Computed values

ωB97X-D3(BJ) gives gaseous Ta(O)Me3⁺ (doublet, cation of: trimethyloxotantalum) a zero-point vibrational energy of 2.856 eV.
ωB97X-D3(BJ) gives gaseous IrCp⁻ (quartet, anion of: (cyclopentadienyl)iridium) a zero-point vibrational energy of 2.237 eV.
ωB97X-D3(BJ) gives gaseous HfCl3(NMe2) (name: trichloro(dimethylamido)hafnium) a zero-point vibrational energy of 2.335 eV.
ωB97X-D3(BJ) gives gaseous AsH2(iPr) (name: isopropylarsine) a zero-point vibrational energy of 3.008 eV.
ωB97X-D3(BJ) gives gaseous MoO2Cl(OtBu) (name: (tert-butoxo)chlorodioxomolybdenum) a zero-point vibrational energy of 3.676 eV.
ωB97X-D3(BJ) gives gaseous WCp2H⁺ (triplet, cation of: bis(cyclopentadienyl)hydridotungsten) a zero-point vibrational energy of 4.887 eV.
ωB97X-D3(BJ) predicts that gaseous SiH(NSi2H6)⁺ (doublet, cation of: (disilylamido)hydridosilicon) has a zero-point vibrational energy of 1.780 eV.
ωB97X-D3(BJ) predicts that gaseous C6F5⁺ (singlet, cation of: pentafluorophenyl radical) (remark: a ground state's spin is unsure) has a zero-point vibrational energy of 1.295 eV.
ωB97X-D3(BJ) predicts that gaseous TeCl(NH2) (name: amidochlorotellurium) has a zero-point vibrational energy of 0.745 eV, a lowest vibrational frequency in the harmonic approximation of 174 1/cm and a highest harmonic frequency of 3684 1/cm.
ωB97X-D3(BJ) gives gaseous ZnMe(tBu) (name: (tert-butyl)(methyl)zinc) a zero-point vibrational energy of 4.255 eV.
ωB97X-D3(BJ) predicts that gaseous BFCl2⁻ (doublet, anion of: dichlorofluoroborane) has a zero-point vibrational energy of 0.198 eV.
ωB97X-D3(BJ) predicts that gaseous AlI3 (name: aluminium triiodide) has a zero-point vibrational energy of 0.085 eV.